compound  functional  d(W-O) to the leaving ligand in the reactant [Å]  total Mayer-Wiberg bond order to the leaving ligand  compliance-based force constant of the bond that breaks [N/m]  atoms-in-molecules (AIM) charge on the leaving ligand in the reactant [e]  electronic dissociation energy to frozen fragments [kJ mol⁻¹]
gas-phase reaction WCl4(OiPr)2 → WCl4(OiPr) + OiPr  PBE0-D3(BJ)  1.819  1.11  486  -0.37  421